Calculated properties

With DFT (PBEsol), we obtain for a Sn-on-Cr substitution (SnCr) (site 1 of 3) in rhombohedral Cr2Se3 (25% Sn) a mean density of states in a window of roughly ±0.4 eV centred on E_F of 0.315 states/eV per atom, a DOS spin polarization near E_F of 47.06 %, a total spin magnetic moment of the cell of 8.694 μB and a largest local spin magnetic moment μ_spin of 2.818 μB.
With HSE06@PBE, we obtain for a (010)-oriented GeSi4Sn surface (Imm2) (6.0 Å film, hydrogen-capped) an IP of 4.5 eV.
Calculations on a two-dimensional crystal of 1T-Se2Sn (5 layers) with MACE-MPA-0+D3(BJ) (machine-learned potential) yield a cleaving energy of 0.4 J/m².
With DFT (PBE), we obtain for an In-on-Cd substitution (InCd) (next to 4 Te) in Cd3Se2Te2Zn (P3m1) (1 in 12) a cell parameter a of 4.456 angstrom, a length of lattice vector c of 14.74 angstrom, an average distance from the dopant site to its 4 nearest neighbors of 2.858 angstrom and a per-atom volume change ΔV/V_0 of 0.884 %.
With SevenNet-0 (machine-learned potential), we obtain for a (11-20)-oriented PbSe2Ta surface (P-6m2) (6.8 Å film) a specific surface energy of 0.5 J/m².
Calculations on a (100)-oriented ordered Ge0.5Si0.5O2 surface (Cmmm) (9.1 Å film) with PBE+D3(BJ) (remark: doubtful: it includes the strain energy of another functional's geometry) yield a specific surface energy of 1.7 J/m².
Calculations on Hf3O2Sn3 (P-62m) with MACE-MPA-0 (machine-learned potential) yield an E_f of -1.4 eV per atom.
Calculations on breithauptite (NiSb) (P63/mmc) with DFT (PBE) yield a mean density of states in a window of roughly ±0.2 eV centred on E_F of 0.541 states/eV per atom and a Fermi velocity averaged over the Fermi surface of 5.986 10⁵ m/s.
With DFT (PBEsol), we obtain for a vanadium-on-Hf substitution in Hf2O6PbSr (I-42m) (1 in 8) a theoretical largest energy gap near the Fermi level of 1.933 eV and a theoretical ε(lowest unoccupied) − ε(highest occupied) of 0.000 eV.
With PBE+D3, we obtain for a (010)-oriented Al6As5P surface (Cm) (6.0 Å film) (remark: doubtful: it includes the strain energy of another functional's geometry) a specific surface energy of 0.9 J/m².
Calculations on ordered PdGe0.5Si0.5 (Pmn21) with DFT-LDA (remark: doubtful: it includes the strain energy of another functional's geometry) yield an E_f of -0.5 eV per atom.
Calculations on Ta substituting for Zr (site 2 of 2) in ZrSnSSe3 (Cm) (1 in 6) with DFT (PBE) yield a theoretical largest energy gap near the Fermi level of 0.224 eV and a theoretical ε(lowest unoccupied) − ε(highest occupied) of 0.000 eV.
Calculations on TeMoO6 (P4mm) with HSE06@PBE yield a theoretical bandgap of 1.7 eV.
Experimentally, In2S3 (I41/amd) has a formation enthalpy of -355.8 kJ/mol (298 K). Calculations on epsilon-In2S3 with DFT-LDA (remark: doubtful: it includes the strain energy of another functional's geometry) yield an E_f of -0.7 eV per atom.
With DFT-LDA, we obtain for GeS4Se4Si3 (P1) a density ρ of 3.634 g/cm3, a mean NN distance of 2.188 angstrom, a cell parameter a of 5.944 angstrom, a b-axis lattice constant of 5.963 angstrom, a length of lattice vector c of 7.818 angstrom and a Ge–neighbour distance averaged over the 4 closest atoms of 2.266 angstrom.
Calculations on a (110)-oriented L10 AgAu surface (6.2 Å film) with DFT (PBE) yield a mean density of states in a window of roughly ±0.2 eV centred on E_F of 0.375 states/eV per atom.